Interstitial Si in coesite (SiO2) (C2/c) was studied in r2SCAN with HSE06 band edges, where its PL band maximum ħω_max for radiative capture of a VBM hole in charge state 0 equals 2.49 eV.

V_O in CaNb2O4 (Pbcm, orthorhombic) (crystallographic site 4d, (x, y, z) = (0.49, 0.64, 0.25)) was studied in r2SCAN with HSE06 band edges, where its PL band maximum ħω_max for radiative capture of a VBM hole in charge state -1 equals 1.26 eV.